First-principles data

GFN1-xTB (tight binding) gives Si2GeSn (P3m1) an average volume per atom of 25 Å³ per atom. DFT (LDA) gives AgGaSSe (Pm) (-1.5% biaxial strain in the (010) plane) (remark: doubtful) an electronic DOS in a window of about ±0.2 eV centered on the Fermi energy of 0.348 states/eV per atom.